{"formula": "inverse spinel Zn2SnO4", "sg": "Imma, orthorhombic", "case": "Si substitutional on Sn (Si_Sn), substitution level 1/4", "xc": "DFT-PBE", "lattice constant a [Å]": 6.030, "lattice constant b [Å]": 6.195, "lattice constant c [Å]": 8.719, "mean distance from the doped site to its 6 nearest neighbours [Å]": 1.863, "change in volume per atom [%]": -4.160}
{"formula": "TaS2", "sg": "R-3m, rhombohedral", "case": "P substitutional on S (P_S) (site 1 of 2), substitution level 1/16", "xc": "PBE+D3(BJ)", "lattice constant a [Å]": 3.337, "lattice constant c [Å]": 35.11, "mean distance from the doped site to its 3 nearest neighbours [Å]": 2.463, "change in volume per atom [%]": -0.168}
{"formula": "W3GeSi5", "sg": "Cm, monoclinic", "case": "Al substitutional on Si (Al_Si) (site 1 of 5), substitution level 1/15", "xc": "DFT-PBEsol", "lattice constant a [Å]": 8.551, "lattice constant b [Å]": 3.220, "lattice constant c [Å]": 9.673, "mean distance from the doped site to its 10 nearest neighbours [Å]": 2.646, "change in volume per atom [%]": 0.531}
{"formula": "rock-salt TaC", "sg": "Fm-3m", "xc": "DFT-PBE", "lattice constant a [Å]": 4.478, "experiment": "a = 4.45 Å"}